intermetallic Ca3MgAu3 in Cmcm, No. 63 by DFT (r2SCAN) → NN Mg–Au separation 2.74 Å, shortest Au–Au distance 2.89 Å, NN Ca–Au separation 3.07 Å
Cs2Zr(AsO4)2 in P-3, No. 147 by DFT (r2SCAN) → NN As–O separation 1.66 Å, NN Zr–O separation 2.09 Å, NN Cs–O separation 2.99 Å
C8H18N4O6 in P21/c, No. 14 by r²SCAN+rVV10 → NN H–N separation 1.01 Å, NN C–H separation 1.09 Å, NN H–O separation 1.14 Å, NN C–O separation 1.23 Å
HfTi2Fe3 in P4/mmm by DFT (r2SCAN) → NN Ti–Fe separation 2.57 Å, NN Hf–Fe separation 2.67 Å
PdCm2O4 in Cmce by DFT (r2SCAN) → NN Pd–O separation 2.05 Å, shortest Cm–O bond length 2.28 Å
SrIrGe2 in Cmcm by DFT (r2SCAN) → NN Ir–Ge separation 2.55 Å, NN Sr–Ir separation 3.19 Å
tantalum manganese silicide TaMnSi2 in Immm, No. 71 by DFT (r2SCAN) → NN Mn–Si separation 2.31 Å, shortest Si–Si distance 2.33 Å, NN Ta–Si separation 2.65 Å
barium gallium iodide BaGa2I4 in C2/m, No. 12 by r²SCAN+rVV10 → NN Ga–I separation 3.13 Å, NN Ba–I separation 3.42 Å